Computed values

DFT-r2SCAN predicts that the (010) facet of PbBrI (Pnma) (film 11.2 angstroms in thickness) has an electron affinity of 3.8 eV.
SCAN+rVV10 predicts that NbSn2PtSe8 (P2/m) has a density of states within about 0.4 eV of the Fermi level of 0.306 states/eV per atom.
r²SCAN+rVV10 predicts that InCrO3 (Pnma) (remark: not the ground state) has a net magnetic moment of 0.6 μB/atom.
rVV10 gives a sheet of ZrSn2S6 (P-31m) (1 layer) an ionization energy of 7.0 eV.
DFT-PBEsol predicts that a neutral P vacancy (site 1 of 3) in Ga6N2P3As (P3m1) (simulation box of 36 atoms) has a calculated gap between filled and empty levels of 0.000 eV.
DFT-HSE06 gives a sheet of Pt2Se3Te (C2/m) (3 layers) (remark: doubtful: this k-mesh is coarse for a metal) an ionization energy of 4.9 eV.
DFT (LDA) gives Al2Si2TeSe (P2/m) a hole mass (harmonic mean over directions) of 0.349 m_e.
DFT-r2SCAN predicts that a Re substitutional on Co in gamma′-TaCo3 (1 out of 24) (remark: doubtful: a missing or small moment may come from starting with too little spin, or none) has a density of states within about 0.4 eV of the Fermi level of 0.836 states/eV per atom.
HSE12s gives a sheet of SbSeCl (P21/m) (1 layer thick) a calculated band gap of 1.8 eV.
DFT-r2SCAN predicts that a N substitutional on O in CaBiO2I (Cmcm) (1 out of 12) has a substitution energy of 5.2 eV.
MACE-MPA-0 (machine-learned potential) predicts that LaNi2SbN (Cmcm) has a bulk modulus of 94 GPa.
r²SCAN+SOC gives HfZrTi2As2 (I4mm) (remark: doubtful: it includes the strain energy of another functional's geometry) a formation energy of -1.1 eV/atom.
BEEF-vdW gives L12 PtNi3 (Pm-3m) a density of states within about 0.4 eV of the Fermi level of 1.458 states/eV per atom, a spin polarisation near the Fermi level of -56.70 % and a largest spin moment on one atom of 0.708 μB.
DFT-PBEsol predicts that a Sn substitutional on P (site 5 of 7) in Ag3P11 (Cm) (1 out of 22) has a substitution energy of 0.7 eV.
r²SCAN+rVV10 predicts that Pb substituting for Bi (site 1 of 2) in Bi2InSb3Te9 (P3m1) (1 in 6) has a substitution energy of 0.0 eV.
DFT (LDA) predicts that TaPtSi (F-43m) has a density of states within about 0.4 eV of the Fermi level of 1.036 states/eV per atom.
PET-OMat-S (machine-learned potential) predicts that HfTiN2Se (C2/m) has a volume of 14 Å³/atom.
MACE-MPA-0 (machine-learned potential) gives SrN (C2/m) a formation energy of -0.6 eV/atom.
N12-SX gives neutral antisite Se on the Sn sublattice in K2SnSe3 (P-1) (simulation box of 36 atoms) a calculated widest gap near the Fermi level of 2.229 eV and a calculated gap between filled and empty levels of 2.229 eV.
DFT-HSE06 gives the (100) surface of Cd4HgTe5 (I-4m2) (4.6 Å film) a mean distance to the nearest neighbour of 2.758 Å, a distance between the film's outermost nuclei of 2.878 Å and a shortest distance between two atoms of 2.754 Å.
r²SCAN+D3(BJ)-ATM predicts that the (010) surface of Ba4SrAu (P21/m) (12.5 Å film) has a work function of 2.3 eV.
WC predicts that the (101) facet of Cs2TeI4 (I4/mmm) (film 12.9 angstroms in thickness) has an ionization energy of 4.9 eV.
r²SCAN+SOC predicts that a neutral Sn vacancy (site 2 of 6) in Sn6Ge3Si (Cm) (supercell size: 30 atoms, reference: pure elements) (remark: doubtful: it includes the strain energy of another functional's geometry) has a formation energy of 1.5 eV.
HSEsol predicts that Pd5AgP (P4/mmm) has a density of states within about 0.4 eV of the Fermi level of 0.326 states/eV per atom.
DFT-PBEsol gives a neutral In vacancy in Sc2In2AlN5 (R-3m) (40-atom cell) (remark: doubtful) a net spin moment of the cell of 0.281 μB and a largest spin moment on one atom of 0.123 μB.
DFT-r2SCAN predicts that the (110) facet of Ti5Co4Cu (P4/mmm) (film 4.1 angstroms in thickness) (remark: doubtful) has a surface energy of 2.1 J/m2.
DFT-HSE06 predicts that Sn substituting for Ga in MnGaGe (P4/nmm) (1 in 8) has a substitution energy of 0.6 eV.
DFT-HSE06 predicts that a La substitutional on Ta in TaMoN (P4/nmm) (La doping level: 12.5%) has a density of states within about 0.4 eV of the Fermi level of 0.203 states/eV per atom.
DFT-HSE06 gives strontium peroxide (Cmcm) a calculated widest gap near the Fermi level of 4.405 eV and a calculated gap between filled and empty levels of 4.405 eV.
HSE12s gives Zr4AsSe3S2 (C2/m) a density of states within about 0.4 eV of the Fermi level of 0.321 states/eV per atom.
DFT-HSE06 gives a Mn substitutional on Ti in Heusler TiCu2Al (1 out of 8) (remark: doubtful: it includes the strain energy of another functional's geometry) a substitution energy of 0.5 eV.
DFT-PBEsol predicts that the (100) facet of Hf2WGa2 (P4/mbm) (film 10.3 angstroms in thickness) has a calculated band gap of 0.0 eV.